In experiments on Ag2O (Pn-3m), the cohesive energy is 2.9342 eV per atom (enthalpy of atomisation at 298 K). In experiments on Ag2O (cubic, Pn-3m), the density is 7.2 g/cm³ (298 K). DFT (r2SCAN) gives Ag2O (Ibam) a calculated density of 7.76 g/cm³, an energy above the lowest-energy combination of other phases of 16 meV per atom and an atomization energy per atom of 2.99 eV atom⁻¹. r2SCAN+rVV10 predicts that hafnium triselenide (HfSe₃) (P2₁/m) has a formation energy per atom of -1.18 eV atom⁻¹. learned potential, on a structure that it relaxed and DFT didn't gives a (001)-oriented Ag₃LiO₄ surface (P2/m) (slab: large) an E_ads(O) from an ML potential on its own relaxed geometry without DFT relaxation of 3.71 eV, an E_ads(Cl) from an ML potential on its own relaxed geometry without DFT relaxation of 0.23 eV and a MLIP-predicted adsorption energy difference (O minus Cl) at the MLIP-optimized geometry without DFT reoptimization of 3.48 eV. DFT (r2SCAN) gives ordered Ta₀.₅Nb₀.₅C (P6₃/mmc) a formation energy per atom of -0.33 eV atom⁻¹. In the lab, PbO2 (P42/mnm) shows a cohesive energy of 970.7 kJ/mol (298.15 K, atomisation enthalpy at 298 K). In the lab, PbO2 (plattnerite, P42/mnm) shows a density of 9.375 g/cm³ (given as specific gravity). DFT (r2SCAN) gives plumbic oxide (PbO₂) (P-1) a calculated density of 9.11 g/cm³ and an atomization energy per atom of 3.75 eV atom⁻¹. DFT (r2SCAN) gives ThBe₄N₄ (P4₂/mmc) a formation energy per atom of -1.32 eV atom⁻¹. DFT (r2SCAN) predicts that Sc₇CuS₆ (R-3) has a magnetization M of 0.00 μB per atom. DFT (r2SCAN) predicts that Zr₂Hf₂CdN₃ (P6₃/mmc) has a G-modulus of 102 GPa and an elastic modulus (E) of 258 GPa.